At the rev-vdW-DF2 level, the reaction CH3CH2I* → CH3CHI* + H* on Ir(111) precovered with 1.9 hfac per nm² (1.61 nm² cell, hfac: hexafluoroacetylacetonate) shows a C-H distance in the transition state (breaking bond) of 1.33 Å, a magnitude of the transition state's imaginary frequency (rigid slab) of 375 cm-1, a net Bader charge on the adsorbate in the transition state of 0.42 e and a zero-point correction to the forward barrier of -0.11 eV.